Computed values

At the DFT (LDA) level, HfZrPdS6 (P1, No. 1) shows a calculated band gap of 0.6 eV.
According to revM11, C7H9NO2S (P1, No. 1) ((100) biaxial strain, ε∥ = +1.5%, ε⊥ = 0) has a calculated band gap of 10.5 eV.
According to MS-PBEl, Hf2SnO (Fdd2, No. 43) (under an applied pressure of 8 GPa) has a calculated band gap of 0.0 eV.
At the DFT-HSE06 level, HfSnO4 (P-4m2, No. 115) shows a calculated band gap of 3.3 eV.
At the N12 level, NaVF3 (Imma, No. 74) shows a calculated band gap of 0.8 eV.
At the DFT-PBEsol level, HfCu6Sb (P4/mmm, No. 123) shows a calculated band gap of 0.0 eV.
According to DFT-r2SCAN, SrZn7O8 (P3m1, No. 156) (at the lattice parameters of CaZn7O8) has a calculated band gap of 1.5 eV.
At the MS-PBEl level, SnSb3 (Pmm2) (remark: doubtful: it relaxed to a cell whose proportions differ from the given one's by over 8%) shows a calculated band gap of 0.0 eV.
According to HSEsol, ZrSnPtSe6 (R3, No. 146) (under an applied pressure of 1 GPa) has a calculated band gap of 1.0 eV.
According to DFT-PBEsol, FeAg2CuO4 (P2/m) (+4.5% shear strain between [010] and [001]) has a calculated band gap of 0.0 eV.
At the rVV10 level, α-lead(II) oxide (P4/nmm, No. 129) (uniaxial strain ∥ [100]: +2%, transverse dimensions constant) shows a calculated band gap of 1.3 eV. In the lab, unstrained PbO (litharge (α, tetragonal), P4/nmm) shows a band gap of 1.9 eV.
According to vdW-DF3-opt1, Ir3Si2 (P-3m1, No. 164) (biaxially strained by +1% in the (0001) plane) has a calculated band gap of 0.0 eV.
According to BEEF-vdW, SrMg2Cu (Cmcm) has a calculated band gap of 0.0 eV.
According to DFT-HSE06, NiAgIr6 (P4/mmm, No. 123) (at the lattice parameters of PtAgIr6) has a calculated band gap of 0.0 eV.
At the DFT-HSE06 level, YSc2P3 (I4/mmm, No. 139) shows a calculated band gap of 0.0 eV.
At the OFR2 level, Co3CuAl4 (P4/mmm, No. 123) (uniaxial strain ∥ [100]: +2.4%, transverse dimensions constant) shows a calculated band gap of 0.0 eV.
At the TM level, LuMn2B6 (Immm, No. 71) shows a calculated band gap of 0.0 eV.
According to DFT-PBEsol, Mg2HfPb (P4/mmm) (+4.5% shear strain between [100] and [001]) has a calculated band gap of 0.0 eV.
At the PBEsol+DMFT level, MnPt4CoNi3 (Imm2, No. 44) (biaxially strained by +3% in the (001) plane) shows a calculated band gap of 0.0 eV.
According to DFT-HSE06, Mg3Hg4Se2Te5 (R3m, No. 160) (-1.6% uniaxial deformation along [0001]) has a calculated band gap of 0.6 eV.
According to vdW-DF2, ScNb4Fe5 (P4/mmm) (+2.4% uniaxial strain along [100]) has a calculated band gap of 0.0 eV.
According to mBEEF, CH3N3O2Se (P-1, No. 2) (biaxially strained by -0.8% in the (010) plane) has a calculated band gap of 4.1 eV.
According to DFT-PBEsol, CaGeP2O8 (C2/c) has a calculated band gap of 4.3 eV.
According to DD-PBE0, Cs2Li4WO6 (P-3m1, No. 164) has a calculated band gap of 5.5 eV.